Computed values

YH2Cl [R-3m]; HSE06 hybrid DFT; calculated band gap 2.46 eV